| formula | symmetry | method | result |
|---|---|---|---|
| Ca$_3$Cs$_4$H$_{10}$ | I4/mmm | r2SCAN shifted to the HSE06 gap | n$_∞$ 1.74; optical permittivity ε$_{opt}$ 3.02; real refractive index (589 nm) 1.78; long-wavelength birefringence 0.000; Δn at 589 nm 0.001; Abbe value 22 |
| AgBr$_6$TiTl | P312 | r2SCAN+rVV10 shifted to the HSE06 gap | n$_∞$ 2.30; optical permittivity ε$_{opt}$ 5.29; real refractive index (589 nm) 2.46; long-wavelength birefringence 0.057; Δn at 589 nm 0.110; absorption threshold for vertical transitions at α = 1 μm⁻¹ 1.85 eV |
| Ba2Ag2SbP | P-6m2 | r2SCAN+rVV10 shifted to the HSE06 gap | n$_∞$ 3.38; optical permittivity ε$_{opt}$ 11.4; real refractive index (589 nm) 4.68; long-wavelength birefringence 0.625; Δn at 589 nm 1.354; absorption threshold for vertical transitions at α = 1 μm⁻¹ 1.10 eV |
| Al$_4$O$_7$Pb | Pmn2$_1$ | r2SCAN shifted to the HSE06 gap | n$_∞$ 1.73; optical permittivity ε$_{opt}$ 2.99; real refractive index (589 nm) 1.76; long-wavelength birefringence 0.017; Δn at 589 nm 0.018; Abbe value 39 |
| Cl$_6$I$_2$Na$_3$U | C2/m | r2SCAN+U shifted to the HSE06 gap | n$_∞$ 1.92; optical permittivity ε$_{opt}$ 3.69; real refractive index (589 nm) 1.93; long-wavelength birefringence 0.152; Δn at 589 nm 1.093; absorption threshold for vertical transitions at α = 1 μm⁻¹ 1.75 eV |
| Br$_8$Ga$_2$V | C2/m | r2SCAN+U+rVV10 shifted to the HSE06 gap | n$_∞$ 1.90; optical permittivity ε$_{opt}$ 3.60; real refractive index (589 nm) 1.95; long-wavelength birefringence 0.093; Δn at 589 nm 0.108; Abbe value 26 |
| C$_{11}$H$_6$O$_4$ | P$\bar{1}$ | r2SCAN+rVV10 shifted to the HSE06 gap | n$_∞$ 1.87; optical permittivity ε$_{opt}$ 3.50; real refractive index (589 nm) 1.95; long-wavelength birefringence 0.569; Δn at 589 nm 0.661; Abbe value 14 |
| Ba$_2$CsIO$_6$ | R$\bar{3}$ | r2SCAN shifted to the HSE06 gap | n$_∞$ 1.81; optical permittivity ε$_{opt}$ 3.28; real refractive index (589 nm) 1.84; long-wavelength birefringence 0.007; Δn at 589 nm 0.008; Abbe value 45 |
| GdLiMnO$_3$ | Cmcm | r2SCAN+U shifted to the HSE06 gap | n$_∞$ 2.04; optical permittivity ε$_{opt}$ 4.15; real refractive index (589 nm) 2.10; long-wavelength birefringence 0.041; Δn at 589 nm 0.034; absorption threshold for vertical transitions at α = 1 μm⁻¹ 2.96 eV |
| Hg$_2$MgTe$_3$ | Cmc2$_1$ | r2SCAN+rVV10 shifted to the HSE06 gap | n$_∞$ 2.90; optical permittivity ε$_{opt}$ 8.40; real refractive index (589 nm) 3.27; long-wavelength birefringence 0.016; Δn at 589 nm 0.035; absorption threshold for vertical transitions at α = 1 μm⁻¹ 1.18 eV |
| Tl3AtBr2 | Immm | r2SCAN shifted to the HSE06 gap + SOC | n$_∞$ 2.49; optical permittivity ε$_{opt}$ 6.22; real refractive index (589 nm) 2.92; long-wavelength birefringence 0.043; Δn at 589 nm 0.146; absorption threshold for vertical transitions at α = 1 μm⁻¹ 1.85 eV |
| CrO$_6$PtTa | P4$_2$nm | r2SCAN+U shifted to the HSE06 gap | n$_∞$ 2.41; optical permittivity ε$_{opt}$ 5.82; real refractive index (589 nm) 2.52; long-wavelength birefringence 0.150; Δn at 589 nm 0.166; absorption threshold for vertical transitions at α = 1 μm⁻¹ 3.20 eV |